DFT results

At the r2SCAN level, TiN (space group Fm-3m) (under a constant hydrostatic pressure of 4 GPa, in shear on (110) along [1-10], other stresses relaxed, stress and strain counted from the hydrostatic state) shows a distance between the Ti-N neighbours that the load stretches most (at 0% shear strain) of 2.106 Å, a distance between the Ti-N neighbours that the load stretches most (at 1.4% shear strain) of 2.122 Å, a distance between the Ti-N neighbours that the load stretches most (at 3.5% shear strain) of 2.146 Å, a distance between the Ti-N neighbours that the load stretches most (at 7% shear strain) of 2.190 Å and a distance between the Ti-N neighbours that the load stretches most (at 10.5% shear strain) of 2.239 Å.